Computed values

Compound & Space group & System & Functional & Remark & Result \\
\hline
nickel disilicide & Fm$\bar{3}$m, #225 & cobalt impurity atoms dissolved, chemical potentials bounded by the elemental phases or spontaneous vacancy formation, competing compounds not considered & RPBE on r2SCAN geometries & not checked against measurements & Ni-rich equilibrium activation enthalpy of interstitial diffusion, with its most stable site as the zero of energy 3.33 eV; Si-rich equilibrium activation enthalpy of interstitial diffusion, with its most stable site as the zero of energy 4.27 eV \\
molybdenum monocarbide & P$\bar{6}$m2, #187 & platinum impurity atoms dissolved, chemical potentials bounded by the elemental phases or spontaneous vacancy formation, competing compounds not considered & r²SCAN & not checked against measurements & Mo-rich equilibrium activation enthalpy of interstitial diffusion, with its most stable site as the zero of energy 8.68 eV; C-rich equilibrium activation enthalpy of interstitial diffusion, with its most stable site as the zero of energy 9.11 eV \\
TaN & P-6m2 & dissolved Au, rich limits set by the pure elements or spontaneous vacancies, ignoring other compounds & RPBE on r2SCAN geometries & not checked against measurements & Ta-rich equilibrium activation enthalpy of interstitial diffusion, with its most stable site as the zero of energy 10.34 eV; N-rich equilibrium activation enthalpy of interstitial diffusion, with its most stable site as the zero of energy 12.23 eV \\
Ta2C & P-3m1 & dissolved Pd, rich limits set by the pure elements or spontaneous vacancies, ignoring other compounds & RPBE on r2SCAN geometries & not checked against measurements & Ta-rich equilibrium activation enthalpy of interstitial diffusion, with its most stable site as the zero of energy 6.34 eV; C-rich equilibrium activation enthalpy of interstitial diffusion, with its most stable site as the zero of energy 7.33 eV \\
HfB2 & P6/mmm & dissolved Mo, rich limits set by the pure elements or spontaneous vacancies, ignoring other compounds & r²SCAN & not checked against measurements; may not be converged with the cell's size; this route is in doubt & Hf-rich equilibrium activation enthalpy of interstitial diffusion, with its most stable site as the zero of energy 12.69 eV; B-rich equilibrium activation enthalpy of interstitial diffusion, with its most stable site as the zero of energy 15.90 eV \\
titanium diboride & P6/mmm, #191 & tin impurity atoms dissolved, chemical potentials bounded by the elemental phases or spontaneous vacancy formation, competing compounds not considered & RPBE on r2SCAN geometries & not checked against measurements; may not be converged with the cell's size; this route is in doubt & Ti-rich equilibrium activation enthalpy of interstitial diffusion, with its most stable site as the zero of energy 9.69 eV; B-rich equilibrium activation enthalpy of interstitial diffusion, with its most stable site as the zero of energy 12.47 eV \\
tungsten mononitride & Pm$\bar{3}$m, #221 & osmium impurity atoms dissolved, chemical potentials bounded by the elemental phases or spontaneous vacancy formation, competing compounds not considered & RPBE on r2SCAN geometries & not checked against measurements; a lower, disordered structure isn't counted; a lower resting form isn't counted; this route is in doubt & W-rich equilibrium activation enthalpy of interstitial diffusion, with its most stable site as the zero of energy 5.72 eV; N-rich equilibrium activation enthalpy of interstitial diffusion, with its most stable site as the zero of energy 6.20 eV \\